Q: What does HSE06 give for a platinum interstitial (Pt_{i}) in ZrO2 (space group P4_2/nmc) (remark: a further charge may be stable; a lower state may be missing; this method missed its lab check)?
A: The highest stable charge is 5 e and the lowest stable charge is 0.00 e.